First-principles data

With DFT-LDA, we obtain for TaWS2Se2 (P-6m2) (remark: doubtful) a density of states within about 0.4 eV of the Fermi level of 0.379 states/eV per atom. Calculations on MgAg3 (Cmmm) with GGA-PBE yield a lattice constant a of 6.041 Å, a lattice constant b of 7.715 Å and a lattice constant c of 3.112 Å. With MACE-MPA-0 (machine-learned potential), we obtain for Sn2SiGeO8 (Immm) a bulk modulus of 204 GPa. Calculations on a (100) slab of Sr2Ca2SiGe (Pmn2_1) (7.4 Å thick) with PW91 (remark: doubtful: the gap is so narrow that the bands may be crossed or inverted) yield a calculated smallest direct gap of 0.105 eV.